[r²SCAN] amorphous In-Ga-O with In:Ga = 1:2, In atom (bonded to 5 O; 3.93 Å from the defect) at an O vacancy (charge +2; the missing O was bonded to 1 In and 2 Ga; nearest metals Ga at 2.1 Å, In at 2.1 Å, Ga at 2.2 Å, Ga at 2.6 Å and Ga at 3.4 Å) (remark: not checked against measurements; a learned potential made the glass; without the cell's charged background, about 0.2 eV higher per unit of positive charge; with the core hole its sign may differ): In 1s binding energy shift in the initial-state approximation, relative to the In mean in the pristine film = 0.49 eV